Formula & System & Functional & Remark & Result \\
\hline
the aqueous cleavage of the Ge-O bond of Ge(OH)F2-OGe(OH)3 (a cluster model of GeO2) by H3PO4 & 3 further explicit waters, etchant at 1 mol/L, associative path & ωB97M-V/SMD//B3LYP-D4 & this method missed its lab check; the change with temperature is unreliable & Gibbs free energy barrier at 80 °C (largest rise from the reactants or any preceding minimum, including off-path minima) 38.1 kJ mol⁻¹; log10 k (Eyring, per bond, k in s⁻¹, 80 °C, 1 M etchant) 7.2; Gibbs free energy barrier at 160 °C (largest rise from the reactants or any preceding minimum, including off-path minima) 45.5 kJ mol⁻¹; log10 k (Eyring, per bond, k in s⁻¹, 160 °C, 1 M etchant) 7.5 \\
Ne + Lu system (two neutral atoms in free space) & lowest electronic state found, positive if the Lu end is positive & scalar-relativistic r2SCAN & - & net electric dipole at a pair distance of 3.25 Å -0.39 D \\
pristine Mo(110) & reaction Ru(tmm)(CO)3 → Ru(tmm)(CO)2* + CO* (Ru(tmm)(CO)3 = tricarbonyl(trimethylenemethane)ruthenium) at a full inhibitor layer of pyridine (bound by pyridine → C5H4N* + ½ H2; 4.6 per nm²), 1.54 nm² cell & optB88-vdW//r2SCAN+rVV10 & not checked against measurements; from a constrained structure, not a true saddle & apparent barrier (transition state vs. separated reactants) 2.56 eV; energy barrier with respect to the adsorbed state 3.17 eV; transition-state destabilization by the inhibitor (positive if raised), inhibited minus uninhibited surface at their respective best sites 7.05 eV \\
α-cristobalite SiO2(101) with 4.9 single silanols per nm² & band of the Si-O stretch of OH bonded to Si (mixed with the motion of the slab's own bonds; 2 modes per cell) at the reacting site after the step Hf-O-H* + SiCl4 → Hf-O-SiCl3* + HCl (earlier: HfCl4 binds at O-H and loses Cl as HCl, then H2O replaces the grafted group's Cl with OH, releasing HCl (three times)), 1.6 nm² cell & r2SCAN+rVV10 & such values missed their lab check in r2SCAN+rVV10; the product may have lower forms & intensity-weighted average harmonic wavenumber 956 1/cm; harmonic frequency with H replaced by D 953 1/cm \\